Simulation summary

VCo2PdSi2 (P21/m) by LDA → N(E) within ~0.4 eV of EF 0.831 states/eV per atom
MgCo6P4 (P-6m2), +2% uniaxial strain along [0001], other dimensions held by r2SCAN → N(E) within ~0.4 eV of EF 0.560 states/eV per atom, total energy per atom referenced to zero strain 4.365 meV per atom, uniaxial stress (tension positive) 6.330 GPa